1. O-site C near the a-HfO2/a-In2O3 interface, 6.4 angstroms inside the In2O3 (amorphous) from interface 1: HISS (remark: one site in one model; shallow levels aren't counted; includes a wider rearrangement of the stack; a lower state of another sort isn't counted) charge state stable throughout the band gap of amorphous In2O3 6 e